Within B2GP-PLYP-D3(BJ)//ωB97X-D3(BJ), vapor-phase FeI2(CO)3 splitting into neutral FeI2(CO)2 and CO fragments (remark: not checked against measurements; a ground state's spin is unsure) is found to have a D_0 of 0.42 eV.